Simulation summary

formula	system	functional	remark	initial-state In 1s binding-energy shift (relative to its element's mean in the defect-free film) [eV]	initial-state In 1s binding-energy shift (relative to the same atom without the defect) [eV]
In-Ga-Zn oxide (amorphous, 2:3:1 metal atomic ratio)	In atom (bonded to 5 O; 2.94 Å from the defect) at an O vacancy with one H 6.0 Å away (charge -1; as H on metal; the missing O was bonded to 1 In and 2 Ga; the metals nearest to the vacant site are In at 2.0 Å, Zn at 2.3 Å, Ga at 2.5 Å, Ga at 3.0 Å and In at 3.1 Å)	DFT-r2SCAN	not checked against measurements; a learned potential made the glass; it may ionize in a larger cell; metals trap two of the electrons, and in HSE06 such forms are almost never as stable as charge +1; without the cell's charged background, about 0.2 eV higher per unit of positive charge; with the core hole its sign may differ	0.47	0.07
In-Ga-Zn oxide (amorphous, 3:1:1 metal atomic ratio)	In atom (bonded to 4 O; to 5 O without the defect; 2.54 Å from the defect) at an O vacancy (charge +2; the missing O was bonded to 3 In; nearest metals In at 2.4 Å, In at 2.5 Å, In at 3.0 Å, Zn at 3.1 Å and In at 3.2 Å)	DFT-r2SCAN	not checked against measurements; a learned potential made the glass; without the cell's charged background, about 0.2 eV higher per unit of positive charge; with the core hole its sign may differ	0.17	0.43
amorphous InGaZnO4 (cooled at 3 K/ps)	In atom (neighbours O at 2.19, 2.20, 2.20, 2.29 and 2.63 Å; H at 1.76 Å; nearest metal Zn at 3.03 Å; 1.76 Å from the defect) at an O vacancy holding two H (charge 0; as two H on metals; the missing O was bonded to 2 In and 2 Zn; nearest metals In at 2.0 Å, Zn at 2.0 Å, Zn at 2.2 Å, In at 2.7 Å and Ga at 3.3 Å)	DFT-r2SCAN	not checked against measurements; a learned potential made the glass; with the core hole its sign may differ	0.69	0.35
In-Ga-Zn oxide (amorphous, 10:1:1 metal atomic ratio)	In atom (bonded to 5 O; 3.86 Å from the defect) at interstitial H (charge -1; as a hydroxyl; nearest metals In at 2.7 Å, In at 2.8 Å, In at 2.8 Å, In at 3.0 Å and In at 3.0 Å)	DFT-r2SCAN	not checked against measurements; a learned potential made the glass; metals trap two of the electrons, and in HSE06 such forms are almost never as stable as charge +1; includes a lasting rearrangement of the glass; without the cell's charged background, about 0.2 eV higher per unit of positive charge; with the core hole its sign may differ	0.25	-0.10
amorphous In-Ga oxide (In:Ga = 2:1)	In atom (bonded to 6 O; 4.00 Å from the defect) at interstitial H (charge +1; as a hydroxyl; nearest metals In at 2.6 Å, In at 2.6 Å, In at 2.8 Å, Ga at 2.8 Å and Ga at 3.0 Å)	DFT-r2SCAN	not checked against measurements; a learned potential made the glass; without the cell's charged background, about 0.2 eV higher per unit of positive charge; with the core hole its sign may differ	0.15	-0.02